orthorhombic CsRbMnF4 [Pna21] | PBE+U | volume 20.9 Å³/atom
Ir2PtRuSi4 [Pm] | MACE-MPA-0 (machine-learned potential) | formation energy -0.69 eV/atom